compound, system, theory, remark, result
SiCl2 adsorbed on α-cristobalite SiO2(101) with 4.9 single silanols per nm², "coverage 0.61 per nm², intact", HSE06-D3//r2SCAN+rVV10, "the same calculation in r2SCAN+rVV10 missed its lab check; at best metastable, as a reacted form is lower in r2SCAN+rVV10", binding energy to the surface (negative if bound) -0.93 eV
neutral Xe atom interacting with a neutral Ba atom in vacuum, "lowest electronic state obtained, classical binary collision, repulsive part of the potential only, energy in the centre-of-mass frame", scalar-relativistic ωB97M-V, not checked against measurements, momentum-transfer cross section at 100 eV 7.14 Å²; momentum-transfer cross section at 300 eV 4.20 Å²; momentum-transfer cross section at 1000 eV 2.22 Å²; momentum-transfer cross section at 3000 eV 1.16 Å²